Crystal; Symmetry; Case; Method; Result; experimental value
HfPdNiAl; F-43m; on the lattice of HfPdAuAl; r²SCAN; "DOS near E_F (about ±0.2 eV) 0.659 states/eV per atom; mean magnitude of the group velocity on the Fermi surface 4.359 10⁵ m/s; highest spin moment of any atom 0.000 μ_B"; -
Cd2Mg6Se9Te3Zn4; Pm, monoclinic; -; PET-OMat-S (machine-learned potential); formation energy per atom -0.85 eV per atom; -
Mg4SiGe3N8; P-4; -; GGA-PBEsol; electron band mass 0.26 m_0; -
FN2Na2; C2/m, monoclinic; -; GGA-PBEsol; "R(589 nm) 32.18 %; 589 nm refractive index 0.424; Im(ñ) at 589 nm 0.688; 193 nm refractive index 1.760; Im(ñ) at 193 nm 0.213"; -
FHLa2Se2; P-6m2, hexagonal; -; r²SCAN; formation energy per atom -2.55 eV per atom; -
AuMg8Pd2Pt4Zn; P2/m, monoclinic; -; HSE06; DOS near E_F (about ±0.4 eV) 0.298 states/eV per atom; -
Cr3Ge; Fm-3m; -; r2SCAN-L; magnetization M 0.50 μB/atom; -
ThCr2Si2-type BaCu2S2; -; -0.75% uniaxial strain along [110]; PBE0; computed band gap 1.61 eV; unstrained BaCu2S2 (phase not stated): band gap 2.3 eV
IrRhIn4; P4/mmm; -; MS-B86bl; DOS near E_F (about ±0.2 eV) 0.517 states/eV per atom; -
Mg4NSb2; I4/mmm, tetragonal; on the lattice of Mg4Bi2N; HSE03; computed band gap 0.00 eV; -
ordered Hf0.2Zr0.8N; I4/mmm, tetragonal; -; r²SCAN; V/N 12.0 Å³ per atom; -
SrAgAs; P-6m2; -; PET-OMAD-S (machine-learned potential); lowest q = 0 optical phonon frequency ν_opt (minus sign if imaginary) 66.73 cm^-1; -